First-principles data

FeF2 in C2/m, start: HSE06 | spin-polarised G₀W₀@HSE06 | onset of empty d states above EC in HSE06-based G0W0 1.67 eV